Computed values

Within r2SCAN+rVV10, a (0001)-oriented β-As2Te3 surface (space group R-3m) (terminated by Te over As) is found to have an out-of-plane displacement of outer tellurium atoms (positive away from the slab centre) of -0.01 angstrom.

Within HSE, the complex formed by a N-for-O substitution and a Ta-for-Zr substitution in monoclinic ZrO2 (space group P21/c) (remark: N_O–Ta_Zr(+6) may not be converged) is found to have a (6+/5+) level relative to the valence band maximum of 0.46 eV and a (6+/5+) level's depth below the conduction band minimum of 4.75 eV.

Within r²SCAN, a (001)-oriented NiAg2Sr2O2Se2 surface (space group I4/mmm) (terminated by half a layer of Ag over Se) is found to have a filled surface-state position with respect to the VB maximum of 0.11 eV and a directionally averaged tensile surface stress of 0.0 N/m.

Within HSE, the complex formed by a Li-for-Al substitution and a Ti-for-Al substitution in AlN is found to have a binding energy E_b for (Li(Al)–Ti(Al))^{•} from Li(Al)^{×} + Ti(Al)^{•} (energy released on pairing) of 0.38 eV, a binding energy E_b for (Li(Al)–Ti(Al))^{×} from Li(Al)′ + Ti(Al)^{•} (energy released on pairing) of 0.87 eV, a binding energy E_b for (Li(Al)–Ti(Al))′ from Li(Al)′′ + Ti(Al)^{•} (energy released on pairing) of 1.36 eV and a binding energy E_b for (Li(Al)–Ti(Al))′′ from Li(Al)′′ + Ti(Al)^{×} (energy released on pairing) of 0.34 eV.

Within r2SCAN+rVV10 with HSE06 band edges, a P-for-Si substitution in SnSiSe3 (space group P21/c) (remark: further charges may be stable) is found to have a (+/−) level relative to the valence band maximum of 0.91 eV and a (+/−) level's depth below the conduction band minimum of 1.30 eV.

a (101)-oriented stibnite Sb2S3 surface (terminated by S over S) was studied in r2SCAN+rVV10, where its filled surface-state position with respect to the VB maximum equals 0.13 eV and its directionally averaged tensile surface stress equals 0.2 N/m.

A (100)-oriented surface of zavaritskite (BiOF) (terminated by BiOF over BiOF) was studied in r²SCAN, where its out-of-plane displacement of outer bismuth atoms (positive away from the slab centre) equals -0.09 angstrom, its out-of-plane displacement of outer oxygen atoms (positive away from the slab centre) equals 0.15 angstrom and its out-of-plane displacement of outer fluorine atoms (positive away from the slab centre) equals -0.47 angstrom.

Within r2SCAN+rVV10, a (01-12)-oriented CuSbS3 surface (space group R-3) (terminated by S over Sb) is found to have an out-of-plane displacement of outer sulfur atoms (positive away from the slab centre) of -0.16 angstrom.

ordered GeTe0.75Se0.25 (space group R3m) was studied in r2SCAN+rVV10, where its cell volume per atom equals 26 A^3/atom.

Within r²SCAN, a dilute Sn impurity in AlMnFe2 (space group I4mm) (remark: it replaces Al) is found to have a heat of solution ΔH_sol at the solubility limit of 0.60 eV and a ΔV of 8.9 Å³ per solute atom.

Within r2SCAN+rVV10, Nb3TeICl6 (space group P3m1) is found to have a cell volume per atom of 26 A^3/atom.

The (001) surface of SbAs3Se6 (space group P21/m) (ending in Se over As, from the bulk band edges) was studied in HSE, where its CBM depth below vacuum equals 4.4 eV.

A P antisite on the In site in ordered In0.75Ga0.25P (space group P-43m) was studied in HSE, where its (2+/+) level relative to the valence band maximum equals 1.08 eV, its (2+/+) level's depth below the conduction band minimum equals 0.49 eV, its (+/0) level relative to the valence band maximum equals 1.23 eV and its (+/0) level's depth below the conduction band minimum equals 0.34 eV.

a (112)-oriented InPt2Hf2Sb surface (space group I-42d) (terminated by 2 Hf over 2 Pt, from the bulk band edges) was studied in r²SCAN, where its ionization potential equals 3.7 eV.

Within HSE, the complex formed by an Ag-for-Zn substitution and the Zn vacancy in cubic ZnS (remark: the host may rearrange around Ag_Zn–v_Zn(0); Ag_Zn–v_Zn can rearrange into a lower defect) is found to have a (0/−) level relative to the valence band maximum of 0.57 eV and a (0/−) level's depth below the conduction band minimum of 2.80 eV.

A Fe-for-Ga substitution in AlGaSr2Se5 (space group Cmc21) (at the defect's most favorable μ limit) was studied in r2SCAN+rVV10 with HSE06 band edges, where its formation energy with the Fermi level at midgap equals 0.36 eV.